DFT results

## gas-phase dissociative electron attachment e⁻ + 2-C4F6 → CF3CC + CF3⁻, parent molecule: hexafluoro-2-butyne
ωB97M-V//ωB97X-D3(BJ) results
remark: not checked against measurements
thermodynamic threshold energy at 0 K: 3.67 eV

## gas-phase DEA reaction GeH2 + e⁻ → GeH + H⁻
PBE0-D3(BJ)//ωB97X-D3(BJ) results
remark: not checked against measurements
thermodynamic threshold energy at 0 K: 2.23 eV

## gas-phase dissociative electron attachment e⁻ + GeMe3(vinyl) → GeMe3 + C2H3⁻
B2GP-PLYP-D3(BJ)//ωB97X-D3(BJ) results
remark: not checked against measurements
thermodynamic threshold energy at 0 K: 3.20 eV

## gas-phase electron-impact dissociative ionization e + CF3CH=CHCF3 → CF3CHCHCF2⁺ + F + 2e, parent molecule: (E)-1,1,1,4,4,4-hexafluoro-2-butene
PBE0-D3(BJ)//ωB97X-D3(BJ) results
thermodynamic threshold energy at 0 K: 12.88 eV

## H⁺ fragment ion production via e⁻ + HOCH2CH2OH → HOCH2CH2O + H⁺ + 2e⁻ in the gas phase, parent molecule: ethylene glycol
CCSD(T)//ωB97X-D3(BJ) results
thermodynamic threshold energy at 0 K: 18.08 eV

## the gas-phase dissociative ionization e⁻ + SbH2 → SbH⁺ + H + 2 e⁻
r2SCAN-D4//ωB97X-D3(BJ) results
remark: not checked against measurements
thermodynamic threshold energy at 0 K: 11.44 eV

## gas-phase electron-impact dissociative ionization CH2FCHF + e⁻ → CH2FCH⁺ (rearranged) + F + 2e⁻, parent molecule: 1,2-difluoroethyl radical
B2GP-PLYP-D3(BJ)//ωB97X-D3(BJ) results
remark: not checked against measurements
thermodynamic threshold energy at 0 K: 12.07 eV

## the gas-phase dissociative ionization e⁻ + SiF3(NCO) → SiF2(NCO)⁺ + F + 2 e⁻
ωB97M-V//ωB97X-D3(BJ) results
remark: not checked against measurements
thermodynamic threshold energy at 0 K: 15.16 eV